compound & space group & case & method & remark & result \\
\hline
orthorhombic Ga$_{5}$AlP$_{4}$Sb$_{2}$ & Pmm2 & Si$_\text{Sb}$ center, 1 in every 8 substituted & PBEsol & - & substitution energy 0.49 eV \\
trigonal CsPbTlCl$_{6}$ & P312 & (11$\bar{2}$0) face, slab thickness = 7.2 Å & r²SCAN & - & ionisation energy 7.33 eV \\
monoclinic Fe$_{3}$Co$_{2}$Ni$_{7}$ & Pm & Ag$_\text{Ni}$ center (site 3 of 4), 1 in every 14 substituted & PET-OMat-S (machine-learned potential) & - & substitution energy 1.32 eV \\
rhombohedral Ba$_{2}$AuO$_{2}$I & R$\bar{3}$m & - & BEEF-vdW & - & cell volume per atom 30.1 Å³ per atom \\
Bi2Sb2STe5 & P2/m & sheet, 1 layer & rVV10 & - & formation energy from the elements -0.12 eV/atom \\
monoclinic Sn$_{2}$Ge$_{3}$Se$_{4}$Te & Cm & neutral V$_\text{Sn}$ center (next to 5 Se and 1 Te), pure-element reservoirs, 30-atom supercell & HSE06 & doubtful: it includes the strain energy of another functional's geometry & formation energy E$_{f}$ 0.39 eV \\
Cs2OsCl6 & Fm-3m & (110) surface, 10.8 Å film & PBEsol & - & work function Φ 5.20 eV \\
A15 Nb$_{3}$Si & Pm$\bar{3}$n & Sb$_\text{Si}$ center, 1 in every 8 substituted & r2SCAN+SOC & - & substitution energy 0.33 eV \\
HfFeP & Pnma & S substituting for P, 1 in 8 & HSE06 & - & DOS near E$_{F}$ (about ±0.4 eV) 0.424 states/eV per atom \\
rhombohedral La$_{4}$AgZn$_{2}$Al & R$\bar{3}$m & (10$\bar{1}$0) face, slab thickness = 7.6 Å & PBEsol & - & DOS near E$_{F}$ (about ±0.2 eV) 1.192 states/eV per atom \\
orthorhombic Sn$_{5}$BiSb$_{4}$ & Fmmm & In$_\text{Sn}$ center (next to 1 Bi and 5 Sb), 1 in every 15 substituted & r2SCAN+SOC & doubtful: it includes the strain energy of another functional's geometry & substitution energy -0.23 eV \\
tetragonal ZrPt$_{6}$Sn & P4/mmm & Si$_\text{Sn}$ center, 1 in every 4 substituted & HSE06 & - & DOS near E$_{F}$ (about ±0.4 eV) 0.220 states/eV per atom \\